Computed values

GFN1-xTB (tight binding) predicts that ordered Sn0.125Si0.875 (space group P3m1, trigonal) (in the unit cell of GeSi7) has a density of states within about 0.2 eV of the Fermi level of 0.080 states/eV per atom.
DFT-PBE gives Sn8AuSb (space group C222, orthorhombic) ((001) in-plane biaxial strain of +1.5%, no out-of-plane cell relaxation) a density of states within about 0.2 eV of the Fermi level of 0.499 states/eV per atom, an energy relative to the unstrained cell of 3.903 meV/atom and a mean in-plane stress, positive in tension of 1.419 GPa.
As measured, Na (Im-3m) has a shear modulus of 2.53 GPa, a Young's modulus of 6.8 GPa (bcc, 298 K), a C11 of 7.3 GPa (cubic, single crystal, 298 K, adiabatic) and a C12 of 6.2 GPa (300 K). DFT-PBEsol gives Na (space group Im-3m) a density of states within about 0.2 eV of the Fermi level of 0.456 states/eV per atom, a mean Fermi velocity of 10.68 10⁵ m/s, a shear modulus (Hill average) of 2.77 GPa, a Young's modulus (Hill average) of 7.44 GPa, an elastic constant C11 of 8.88 GPa and an elastic constant C12 of 7.54 GPa.
DFT-PBE gives ZnZr4GeC2 (space group P-6m2, hexagonal) (+2.4% strain applied along the [11-20] axis) a density of states within about 0.2 eV of the Fermi level of 0.553 states/eV per atom, an energy relative to the unstrained cell of 4.849 meV/atom and a uniaxial stress, positive in tension of 4.256 GPa.